DFT results

Within r2SCAN+rVV10, a Cu2MgSnTe4(123) slab in I-4, #82 (remark: may be polar) is found to have a γ_surf of 0.5 J/m^2.

Within r2SCAN+rVV10, the (211) surface of Cd2SiTe4 in I-42m is found to have a γ_surf of 0.4 J/m^2.

Within r2SCAN, a Ca9Bi3N2(0001) slab in P-3m1, #164 is found to have a γ_surf of 0.6 J/m^2.

a GdCuS2(11-1) slab in P21/c, #14 was studied in r2SCAN, where its γ_surf equals 0.6 J/m^2.